- zinc-blende gallium monophosphide (F-43m), carbon substituting for gallium (CGa): HSE06 C–P nearest-neighbour bond length for charge +1 2.00 Å, off-center displacement of C (charge state +1) 0.02 Å, C–P nearest-neighbour bond length for charge 0 1.87 Å, off-center displacement of C (charge state 0) 0.44 Å, C–P nearest-neighbour bond length for charge -1 1.82 Å, off-center displacement of C (charge state -1) 0.85 Å